Simulation summary

crystal	system	method	remark	net Mo growth per cycle (300 °C) [atoms/nm²]	net Mo growth per cycle (400 °C) [atoms/nm²]
molybdenum thermal ALD on the Mo(110) surface by alternating MoF6 and CH3OH pulses	doses: 10 Pa for 2 s then 100 Pa for 10 s, with 5 s purges	a mean-field microkinetic model on rev-vdW-DF2 (worse than guessing on published processes)	this model missed its lab check; saturation is unsure, as dense layers rebuild the surface; no growth of Mo, with solid C favoured; that may be false, as this functional puts deposition too far uphill; not yet steady	0.0080	0.084